With vdW-DF-cx, we obtain for ordered ZnSe₀.₂₅S₀.₅Te₀.₂₅ (#8) (uniaxial strain ε = +2.4% along [100]) a computed E_g (direct) of 0.797 eV.
With optB88-vdW, we obtain for TlPF6 (R-3m) (-0.8% biaxial strain in the (0001) plane) a computed E_g (direct) of 5.937 eV.
With r²SCAN+rVV10, we obtain for Hf₂PtSSe₃Te₂ (#8) a computed E_g (direct) of 0.587 eV.
With hybrid DFT (HSE06), we obtain for Cs₂F₄Sr (#139) ((001) in-plane biaxial strain of +1%, no out-of-plane cell relaxation) a computed E_g (direct) of 7.556 eV, an energy relative to the unstrained structure of 1.112 meV/atom and a half-trace of the in-plane stress tensor (compression negative) of 0.713 GPa.
Calculations on AuCsMgTe₂ (#67) (biaxially strained by -1.5% in the (010) plane) with WC yield a computed E_g (direct) of 2.236 eV.
With hybrid DFT (HSE06), we obtain for HgCd3S2Te2 (P3m1) a computed E_g (direct) of 0.515 eV.
With TASK, we obtain for SrMg2AsSb (P3m1) a computed E_g (direct) of 2.689 eV.
With DD-r²SCANH, we obtain for ordered Ga₀.₅Al₀.₅BN₂ (#160) (under 20 GPa) a computed E_g (direct) of 6.027 eV.